Simulation summary

1. Ba2MgAsSb(100) slab (Cmc21), 4.7 Å film: HISS+SOC theoretical band gap 1.46 eV
2. Ta5W4Ru, film with its surfaces parallel to the (110) planes, about 9 Å thick, with Cu for the outermost Ru: DFT-HSE06 theoretical band gap 0.00 eV